LAK on r2SCAN geometries predicts that an O atom (neighbours Ga at 1.86 Å (which has 4 O), Zn at 1.94 Å (3 O), Zn at 2.05 Å (4 O), Zn at 2.06 Å (4 O); 2.91 Å from the defect) at an O vacancy (charge +1; the missing O was bonded to 2 In and 2 Zn; nearest metals Zn at 1.8 Å, Zn at 1.9 Å, In at 2.2 Å, In at 2.6 Å and Ga at 3.3 Å) in In-Ga-Zn oxide (amorphous, 2:1:2 metal atomic ratio) (remark: a learned potential made the glass; it may ionize in a larger cell; this form is never the stable one in HSE06) has a net s spin on the atom (in its PAW sphere) of 0.007 electrons and a net p spin on the atom (in its PAW sphere) of 0.049 electrons.
rev-vdW-DF2//r2SCAN+rVV10 gives InMe3 adsorbed on Si0.5Ge0.5(100)-(2×1), with one H on each dimer atom (coverage 0.82 per nm², intact) (remark: not checked against measurements; one random arrangement of the alloy; at best metastable, as a reacted form is lower in r2SCAN+rVV10) an adsorption energy (negative if bound) of -0.48 eV.
r2SCAN ΔSCF predicts that an O atom (of a hydroxyl; neighbours Zn at 1.96 Å (which has 5 O), Zn at 2.10 Å (4 O), In at 2.25 Å (5 O); H at 0.978 Å; 0.98 Å from the defect) at interstitial H (charge -1; as a hydroxyl; nearest metals Zn at 2.4 Å, In at 2.6 Å, In at 2.6 Å, Zn at 2.8 Å and In at 3.2 Å) in amorphous InGaZnO₄ (remark: a learned potential made the glass; it may ionize in a larger cell; metals trap two of the electrons, and in HSE06 such forms are almost never as stable as charge +1; includes a lasting rearrangement of the glass; without the cell's charged background, about 0.2 eV higher per unit of positive charge) has a core-level O 1s binding-energy shift (relative to its element's mean in the defect-free film) of 1.36 eV.
r2SCAN on HSE06 geometries gives the C–C complex (C_Si–C_Si) in beta-silicon nitride (charge -1, spin 1/2, about C1 symmetry, nucleus: Si with 4 N at 1.63 to 1.80 Å, 2.98 Å from the atom with the most spin) (remark: this charge is never the stable one; the isotropic part lacks core polarization) an isotropic ²⁹Si hyperfine coupling a of -48.8 MHz and an axial ²⁹Si hyperfine coupling b (A∥ = a + 2b) of -2.63 MHz.
r2SCAN-D4//ωB97X-D3(BJ) predicts that the removal of one fluorine atom from an isolated C₂F molecule to leave C2 (parent molecule: fluoroethynyl radical) (remark: not checked against measurements) has a bond dissociation energy at 0 K of 4.97 eV.
r2SCAN+rVV10 predicts that wurtzite-type GaN substituted with calcium on 6.25% of the cation sites and compensating nitrogen vacancies on 2.08% of the nitrogen sites (stress-free, one quasi-random Ga45Ca3N47 cell) has a mean Born effective charge of Ga (perpendicular to c) of 2.62 e, a mean Born effective charge of Ga (along c) of 2.74 e, a mean Born effective charge of Ca (perpendicular to c) of 2.26 e, a mean Born effective charge of Ca (along c) of 2.40 e, a mean Born effective charge of N (perpendicular to c) of -2.65 e and a mean Born effective charge of N (along c) of -2.77 e.
PBEsol on HSE06 geometries predicts that Al on Si's site next to interstitial Cr in diamond cubic Si [Fd-3m] (charge 0, spin 5/2, about C3v symmetry, nucleus: Al with 4 Si at 2.36 to 2.49 Å and 1 Cr at 2.51 Å, part of the defect, 2.51 Å from the atom with the most spin) has a quadrupole coupling eQVzz/h of ²⁷Al of -12.5 MHz and a net spin on the atom (in its Voronoi cell) of 0.108 electrons.
B2GP-PLYP-D3(BJ)//ωB97X-D3(BJ) predicts that the gas-phase dissociative ionization e⁻ + Cu(nacnac)(NH3) → Cu(nacnac)⁺ + NH3 + 2 e⁻ (nacnac: N,N'-dimethyl-2,4-pentanediiminato) (remark: not checked against measurements; spin-contaminated) has a thermochemical threshold energy at 0 K of 7.58 eV.
PBEsol predicts that polar orthorhombic (Pca21) ZrO2 with Ce on 25% of the cation sites (stress-free, one quasi-random Zr24Ce8O64 cell, single domain, axis 1 the long one and 3 along the polarization as counted from fluorite) (remark: not checked against measurements; the polar phase is strongly distorted; functionals disagree widely) has a piezoelectric constant e33 of 0.30 C/m².
PBEsol predicts that B-substituted wurtzite Al₀.₇₅Sc₀.₂₅N (8.33% cation-site substitution) ((0001) film at +2% biaxial strain, one quasi-random Al32Sc12B4N48 cell) (remark: the same calculation in r2SCAN+rVV10 missed its lab check) has an electromechanical coupling kt² of 29.9 %.
transition-state theory on HSE06-D3(BJ)//r2SCAN+rVV10 gives the reaction [CHO2]* + Hf(NMe2)4 → NMe2* + [CHO2]Hf(NMe2)3 (Hf(NMe2)4 = tetrakis(dimethylamido)hafnium) at a full inhibitor layer of HCOOH (bound by HCOOH + OH* → CHO2* + H2O; 4.1 per nm²), less one molecule per cell, on amorphous SiO2 with 4.1 OH per nm² (1.45 nm² cell, gas at 10 Pa) (remark: not checked against measurements; a higher saddle may lie on the way; one patch of a glass that a learned potential made; the slab has a lower form; with estimated vibrations) a log10 of the net rate per site in s⁻¹, ignoring competing reactions (150 °C) of -7.7, a log10 of the net rate per site in s⁻¹, ignoring competing reactions (250 °C) of -7.2 and a log10 of the net rate per site in s⁻¹, ignoring competing reactions (350 °C) of -6.9.
r2SCAN+rVV10 predicts that antipolar orthorhombic (Pbca) ZrO2 with Ge on 3.12% of the cation sites and uncompensated vacancies on 3.12% of the O sites (stress-free, one quasi-random Zr31GeO62 cell) (remark: not checked against measurements) has a theoretical band gap (counting any defect levels) of 1.51 eV.
LAK gives magnesium on hafnium's site in a stack of monoclinic HfO₂(001) sandwiched between Ti₃AlC(001) electrodes (2.9 Å from the electrode's outer plane at interface 1, at a site bonded to 6 O, 7.5×10¹³ per cm²) (remark: one site in one model; only its sign was checked against measurements) a shift of the electron barrier (positive if the effective work function rises) of 0.30 eV.
r2SCAN+rVV10 on r2SCAN geometries gives an interstitial metal atom, Ru, in a-SiN:H with hydrogen concentration of 20 at.% (Fermi level at mid-gap) (remark: not checked against measurements; the glass is a bond-switching model) a most stable charge state of 0.00 e.
PBEsol predicts that P hopping between interstitial positions in zinc-blende gallium arsenide [F-43m] (path: the lowest for long-range travel, charge -1) (remark: the same calculation in r2SCAN missed its lab check) has a migration volume (positive if pressure raises the barrier) of 3.3 Å³, a slope of the migration barrier with tensile biaxial strain in the (001) plane (minimum over orientations) of -39 meV/%, a slope of the migration barrier with tensile biaxial strain in the (001) plane (maximum over orientations) of 30 meV/%, a slope of the migration barrier with tensile strain under uniaxial stress along [110] (minimum over orientations) of -36 meV/% and a slope of the migration barrier with tensile strain under uniaxial stress along [110] (maximum over orientations) of 65 meV/%.
scalar-relativistic ωB97M-V gives a single gas-phase pair of neutral Na and Sr atoms (lowest electronic state found, relative to the separate atoms) (remark: not checked against measurements) an interaction energy (3 Å apart) of 0.235 eV, an interaction energy (3.25 Å apart) of 0.001 eV and an interaction energy (3.5 Å apart) of -0.104 eV.
r2SCAN on r2SCAN+rVV10 geometries predicts that a surface Hf atom (bonded to 6 O, and to O of the adsorbate; 1.8 Å below the adsorbate-free surface's top heavy atom) beside intact adsorbed BuPO3H2 on hydroxylated monoclinic HfO2(-111), with 2.3 terminal OH and 2.3 bridging OH per nm² (coverage 0.76 per nm²) (remark: at best metastable, as a reacted form is lower) has a Bader charge of Hf (ground state) of 2.69 e and a Bader charge of Hf (with the core hole, counting its charge) of 2.84 e.
ωB97M-V//ωB97X-D3(BJ) gives the gas-phase dissociation TiCpF⁺ → TiCp + F⁺ (remark: not checked against measurements; a ground state's spin is unsure) a dissociation energy at 0 K of 17.76 eV.
harmonic transition-state theory on rev-vdW-DF2 gives the reaction Ru(C2H5)Cp(CO)2* → Ru(C2H4)Cp(CO)2* + H* on Ru(0001) precovered with 5.0 C2H5 per nm² (1.59 nm² cell) (remark: this method missed its lab check on clean surfaces' barriers; the layer rearranges into a higher form than its reference, and a lower one may exist; the search may have missed a lower arrangement of the layer; may be too fast, as any rise to the separated fragments isn't counted) a log10 of the forward rate constant in s⁻¹ (200 °C) of 3.1, a log10 of the forward rate constant in s⁻¹ (300 °C) of 4.8, a log10 of the forward rate constant in s⁻¹ (400 °C) of 6.1 and a log10 of the reaction probability per collision from the gas (300 °C, if the layer doesn't block it) of -6.6.
harmonic transition-state theory on optB88-vdW//rev-vdW-DF2 predicts that the reaction Ti(C2H5)CpCl2* → Ti(C2H4)CpCl2* + H* on Al-terminated Al3Ti(110) (remark: the same calculation in rev-vdW-DF2 missed its lab check on barriers; the barrier may be too low, as DFT didn't follow the whole path; the barrier may be far too high, as the path may not begin at the reactant's lowest pose) has a log10 of the backward rate constant in s⁻¹ (300 °C, per site at unit coverages) of 9.0.
PBEsol predicts that Al replacing Ni at the coincidence heterointerface of NiAl(110) and the Si-terminated (111) face of 3C-SiC (one antisite atom per 1.16 nm², matched at 10:14 surface cells, rotated by 10.9°, SiC strained by 1.4% and -0.6%) (remark: not checked against measurements; an idealized interface, with no sites tried inside the SiC) has a segregation energy from a substitutional site in bulk NiAl (negative if bound) (most stable site) of -0.71 eV.
rev-vdW-DF2//r2SCAN+rVV10 predicts that the reaction AlCl3(NH3)* + NH3(g) → AlCl3(NH3)2* at a top Al atom (originally bonded to 3 O) on clean a-Al₂O₃ (1.11 nm² cell) (remark: not checked against measurements; a state may be metastable; one patch of a glass that a learned potential made) has a reaction energy of the ligand's uptake of -0.85 eV.
HSE06 on r2SCAN geometries gives an O atom (bonded to 3 In and 1 Ga; 2.99 Å from the defect) at an O vacancy (charge 0; the missing O was bonded to 3 In and 1 Zn; nearest metals Zn at 1.7 Å, In at 2.1 Å, In at 2.1 Å, In at 2.6 Å and In at 3.5 Å) in amorphous In-Ga-Zn oxide (In:Ga:Zn = 2:1:1) (remark: such values missed their lab check; a learned potential made the glass) a quadrupole coupling C_Q of ¹⁷O of -2.73 MHz.
RPBE ΔSCF on r2SCAN+rVV10 geometries gives a surface W atom (bonded to H and 10 W; level with the adsorbate-free surface's top heavy atom; one of 2 alike) beside reacted BuSH (split into C4H9S (on W) and H (on W)) on clean W(110) (coverage 0.88 per nm²) (remark: its lab check passed, but had no case like this; other products may be lower) a core-level W 4f7/2 binding energy (from the Fermi level, calibrated to one measured line) of 31.18 eV and a core-level W 4f7/2 binding-energy shift (relative to the substrate's own line) of -0.21 eV.